DFT results

| formula | case | theory | remark | result |
|---|---|---|---|---|
| bare tungsten(110) | reaction Mo(cht)(CO)3 → Mo(cht)(CO)2* + CO* (Mo(cht)(CO)3 = tricarbonyl(cycloheptatriene)molybdenum) at a full inhibitor layer of aniline (bound by aniline → C6H6N* + ½ H2; 2.7 per nm²), surface cell area 1.48 nm², p = 10 Pa | transition-state theory on r²SCAN+rVV10 | not checked against measurements; from a constrained structure, not a true saddle; the product can fall back, so it assumes a further step that takes 1 s; with estimated vibrations | lg(r_net / s⁻¹) per site, competing pathways excluded, T = 150 °C 4.1; lg(r_net / s⁻¹) per site, competing pathways excluded, T = 250 °C 0.2; lg(r_net / s⁻¹) per site, competing pathways excluded, T = 350 °C -2.7 |
| amorphous SiO2 with 4.1 OH/nm² | reaction Ir(MeCp)(chd) → Ir(MeCp)* + chd (Ir(MeCp)(chd) = (1,3-cyclohexadiene)(methylcyclopentadienyl)iridium), surface cell area 1.45 nm², p = 10 Pa | transition-state theory on r²SCAN+rVV10 | this method missed its lab check on sticking probabilities; one patch of a glass that a learned potential made; the adsorbed product is no minimum; the products lie above the transition state; the slab has a lower form; with estimated vibrations | lg(r_net / s⁻¹) per site, competing pathways excluded, T = 150 °C -34.5; lg(r_net / s⁻¹) per site, competing pathways excluded, T = 250 °C -27.1; lg(r_net / s⁻¹) per site, competing pathways excluded, T = 350 °C -22.1; lg(r_net / s⁻¹) per site, competing pathways excluded, T = 450 °C -18.5 |
| bare ruthenium(0001) | reaction C4H11O3Si* + H2 → Si(nBu)(OH)3 + H* at a full inhibitor layer of butyltrihydroxysilane (bound by Si(nBu)(OH)3 → SiC4H11O3* + ½ H2; 5.1 per nm²), surface cell area 1.57 nm², p = 10 Pa | transition-state theory on rev-vdW-DF2//r²SCAN+rVV10 | r2SCAN+rVV10 missed its lab check on layers' densities and losses; other bonds change too | lg(r_net / s⁻¹) per site, competing pathways excluded, T = 150 °C -5.7; lg(r_net / s⁻¹) per site, competing pathways excluded, T = 250 °C -3.0; lg(r_net / s⁻¹) per site, competing pathways excluded, T = 350 °C -2.1; lg(r_net / s⁻¹) per site, competing pathways excluded, T = 450 °C -1.4 |
| NH/TiN(111) (1 ML, adsorbed at the next-layer N sites) | reaction N-H* + Hf(OtBu)4 → N-Hf(OtBu)3* + tBuOH (Hf(OtBu)4 = tetrakis(tert-butoxo)hafnium), surface cell area 1.47 nm², p = 10 Pa | transition-state theory on optB88-vdW//r²SCAN+rVV10 | r2SCAN+rVV10 missed its lab check on sticking probabilities; the saddle covers only part of the step | lg(r_net / s⁻¹) per site, competing pathways excluded, T = 150 °C -1.4; lg(r_net / s⁻¹) per site, competing pathways excluded, T = 250 °C -2.2; lg(r_net / s⁻¹) per site, competing pathways excluded, T = 350 °C -2.8; lg(r_net / s⁻¹) per site, competing pathways excluded, T = 450 °C -3.2 |
| bare Cu(111) | reaction Si(OH)(OtBu)3 → C12H27O4Si* + H* (by C-H scission; Si(OH)(OtBu)3 = tris(tert-butoxy)(hydroxy)silane), 1.48 nm² cell, gas at 10 Pa | transition-state theory on r²SCAN+rVV10 | this method missed its lab check on sticking probabilities; assumes that the H is carried off; with estimated vibrations | lg(r_net / s⁻¹) per site, competing pathways excluded, T = 150 °C -2.3; lg(r_net / s⁻¹) per site, competing pathways excluded, T = 250 °C -1.6; lg(r_net / s⁻¹) per site, competing pathways excluded, T = 350 °C -1.5; lg(r_net / s⁻¹) per site, competing pathways excluded, T = 450 °C -1.5 |
| H-passivated Si(100)-2×1 with each dimer atom bonded to one H | reaction NiCp2 → NiC10H10* (in which the surface's Si-Si bond parts; NiCp2 = bis(cyclopentadienyl)nickel), surface cell area 1.18 nm², p = 10 Pa | transition-state theory on r²SCAN+rVV10 | this method missed its lab check on sticking probabilities; a spin crossing wasn't calculated; its electronic state is in doubt; with estimated vibrations | lg(r_net / s⁻¹) per site, competing pathways excluded, T = 150 °C -16.9; lg(r_net / s⁻¹) per site, competing pathways excluded, T = 250 °C -13.8; lg(r_net / s⁻¹) per site, competing pathways excluded, T = 350 °C -11.6; lg(r_net / s⁻¹) per site, competing pathways excluded, T = 450 °C -10.0 |
| amorphous Al2O3 with 7.2 OH/nm² | reaction O-H* + SiCl4 → O-SiCl3* + HCl, surface cell area 1.11 nm², p = 10 Pa | transition-state theory on ωB97M-V//r²SCAN+rVV10 | r2SCAN+rVV10 missed its lab check on sticking probabilities; a lower path may exist; an adduct forms first, over the path's highest saddle; includes a surface proton's move; one patch of a glass that a learned potential made; other bonds change too; the slab has a lower form | lg(r_net / s⁻¹) per site, competing pathways excluded, T = 150 °C 4.2; lg(r_net / s⁻¹) per site, competing pathways excluded, T = 250 °C 3.9; lg(r_net / s⁻¹) per site, competing pathways excluded, T = 350 °C 3.3; lg(r_net / s⁻¹) per site, competing pathways excluded, T = 450 °C 2.9 |
| hydroxylated m-ZrO2(-111) with 4.5 bridging OH/nm² | reaction MoCl5 → MoCl4* + Cl* at a full inhibitor layer of ethanol (bound by EtOH + OH* → C2H5O* + H2O; 4.5 per nm²), less one molecule per cell,, surface cell area 1.33 nm², p = 10 Pa | transition-state theory on rev-vdW-DF2//r²SCAN+rVV10 | not checked against measurements; from a constrained structure, not a true saddle; in the adsorbed product the ligand only bridges to the surface; no saddle was found; other bonds change too; the product can fall back, so it assumes a further step that takes 1 s; with estimated vibrations | lg(r_net / s⁻¹) per site, competing pathways excluded, T = 250 °C 4.1; lg(r_net / s⁻¹) per site, competing pathways excluded, T = 400 °C 3.1; lg(r_net / s⁻¹) per site, competing pathways excluded, T = 550 °C 0.0 |
| (0001) surface of wurtzite CoO bearing 5.7 bridging OH groups per square nanometre, representing cobalt native oxide | reaction O-H* + HfCl4 → O-HfCl3* + HCl at a full inhibitor layer of (dimethylamino)trimethylsilane (bound by SiMe3(NMe2) + H* → SiC3H9* + C2H7N; 2.8 per nm²), surface cell area 1.40 nm², p = 10 Pa | transition-state theory on r²SCAN+rVV10 | not checked against measurements; from a constrained structure, not a true saddle; other bonds change too; the inhibitors move aside, over an unknown barrier; the top may be a constrained point on the way into the layer; with estimated vibrations | lg(r_net / s⁻¹) per site, competing pathways excluded, T = 150 °C -14.9; lg(r_net / s⁻¹) per site, competing pathways excluded, T = 250 °C -12.5; lg(r_net / s⁻¹) per site, competing pathways excluded, T = 350 °C -10.8 |
| amorphous HfO2 with 6.7 OH/nm² | reaction O-H* + Hf(NMe2)4 → O-Hf(NMe2)3* + HNMe2 (Hf(NMe2)4 = tetrakis(dimethylamido)hafnium) at a full inhibitor layer of (3-aminopropyl)triethoxysilane (bound by APTES + H* → SiC7H18NO2* + C2H6O; 1.7 per nm²), less one molecule per cell,, surface cell area 1.19 nm², p = 10 Pa | transition-state theory on r²SCAN+rVV10 | not checked against measurements; one patch of a glass that a learned potential made; the reference layer relaxed to a lower form; with estimated vibrations | lg(r_net / s⁻¹) per site, competing pathways excluded, T = 150 °C 4.1; lg(r_net / s⁻¹) per site, competing pathways excluded, T = 250 °C 4.1; lg(r_net / s⁻¹) per site, competing pathways excluded, T = 350 °C 3.5 |
| amorphous MoO3, OH coverage 4.1 nm⁻² (native MoOx model) | reaction Mo(C6H6)2 → C12H11Mo* + H* (by C-H scission, and then H2O leaves to the gas, taking the surface's OH with it), surface cell area 1.46 nm², p = 10 Pa | transition-state theory on r²SCAN+rVV10 | this method missed its lab check on sticking probabilities; a higher saddle may lie on the way; a lower path may exist; a structure isn't fully relaxed; an upper limit; its electronic state is in doubt; one patch of a glass that a learned potential made; other bonds change too; the path was followed in a higher electronic state | lg(r_net / s⁻¹) per site, competing pathways excluded, T = 150 °C 0.6; lg(r_net / s⁻¹) per site, competing pathways excluded, T = 250 °C 3.7; lg(r_net / s⁻¹) per site, competing pathways excluded, T = 350 °C 4.1; lg(r_net / s⁻¹) per site, competing pathways excluded, T = 450 °C 4.1 |
| β-Si3N4(0001) with 6.0 Si-H and 6.0 NH per nm² | reaction Si-H* + Ru(tmm)(CO)3 → Si-Ru(CO)3(tmm·H)* (Ru(tmm)(CO)3 = tricarbonyl(trimethylenemethane)ruthenium), 1.50 nm² cell, gas at 10 Pa | transition-state theory on ωB97M-V//r²SCAN+rVV10 | r2SCAN+rVV10 missed its lab check on sticking probabilities; from a constrained structure, not a true saddle; the product can fall back, so it assumes a further step that takes 1 s; with estimated vibrations | lg(r_net / s⁻¹) per site, competing pathways excluded, T = 150 °C -27.5; lg(r_net / s⁻¹) per site, competing pathways excluded, T = 250 °C -22.6; lg(r_net / s⁻¹) per site, competing pathways excluded, T = 350 °C -19.2; lg(r_net / s⁻¹) per site, competing pathways excluded, T = 450 °C -16.9 |